Task: estimate the r2SCAN result for Ag2Te2O7 in Imma.
Answer: plasma frequency ω_p 0.55 eV, Fermi-surface rms average of v_F 1.34 ×10⁵ m/s, ρ·λ 304 ×10⁻¹⁶ Ω m², ħω_p,min 0.48 eV, ω_p,max 0.62 eV and ρλ product along the best axis 227 ×10⁻¹⁶ Ω m²

Q: What does r2SCAN give for CuGa5 in Cmmm?
A: The plasma frequency ω_p is 8.89 eV, the Fermi-surface rms average of v_F is 12.1 ×10⁵ m/s, the ρ·λ is 7.86 ×10⁻¹⁶ Ω m², the ħω_p,min is 7.62 eV, the ω_p,max is 9.86 eV and the ρλ product along the best axis is 6.38 ×10⁻¹⁶ Ω m².

Q: What does r2SCAN give for YNiSn2 in Immm?
A: The plasma frequency ω_p is 3.77 eV, the Fermi-surface rms average of v_F is 5.41 ×10⁵ m/s, the ρ·λ is 20.0 ×10⁻¹⁶ Ω m², the ħω_p,min is 2.75 eV, the ω_p,max is 4.21 eV and the ρλ product along the best axis is 16.1 ×10⁻¹⁶ Ω m².

Task: estimate the r2SCAN result for Mg₃In₄ in Cmmm.
Answer: plasma frequency ω_p 7.65 eV, Fermi-surface rms average of v_F 11.9 ×10⁵ m/s, ρ·λ 10.8 ×10⁻¹⁶ Ω m², ħω_p,min 6.56 eV, ω_p,max 8.32 eV and ρλ product along the best axis 9.52 ×10⁻¹⁶ Ω m²

Q: What does r²SCAN+rVV10 give for Ba₃Pt₂Sb₃ in Cmcm?
A: The plasma frequency ω_p is 1.94 eV, the Fermi-surface rms average of v_F is 4.47 ×10⁵ m/s, the ρ·λ is 63.4 ×10⁻¹⁶ Ω m², the ħω_p,min is 0.46 eV, the ω_p,max is 3.11 eV and the ρλ product along the best axis is 26.2 ×10⁻¹⁶ Ω m².

Task: estimate the r2SCAN result for HfP₂ in P4/nmm.
Answer: plasma frequency ω_p 5.21 eV, Fermi-surface rms average of v_F 7.33 ×10⁵ m/s, ρ·λ 14.7 ×10⁻¹⁶ Ω m², ħω_p,min 2.42 eV, ω_p,max 6.15 eV and ρλ product along the best axis 11.1 ×10⁻¹⁶ Ω m²

Q: What does r2SCAN give for VZn₂Al₈ in C2/m?
A: The plasma frequency ω_p is 4.22 eV, the Fermi-surface rms average of v_F is 5.41 ×10⁵ m/s, the ρ·λ is 16.7 ×10⁻¹⁶ Ω m², the ħω_p,min is 3.64 eV, the ω_p,max is 4.50 eV and the ρλ product along the best axis is 14.8 ×10⁻¹⁶ Ω m².

Q: What does r2SCAN give for Y2Rh2Si in C2/c?
A: The plasma frequency ω_p is 2.93 eV, the Fermi-surface rms average of v_F is 3.14 ×10⁵ m/s, the ρ·λ is 19.5 ×10⁻¹⁶ Ω m², the ħω_p,min is 2.08 eV, the ω_p,max is 3.80 eV and the ρλ product along the best axis is 12.8 ×10⁻¹⁶ Ω m².